DFT results

At the r2SCAN+rVV10 level, Cd1 Cu2 Se1 Sn1 Te3 (space group Cm, monoclinic) shows a D(E_F) with spin-orbit interaction of 0.008 per eV per atom.